Computed values

Pr4GaSe3 (space group Pm-3m) | DFT-r2SCAN | formation energy from the elements: -1.8 eV per atom
KCuHfS3 (space group Cmcm, No. 63) | r²SCAN+rVV10 | formation energy from the elements: -1.5 eV per atom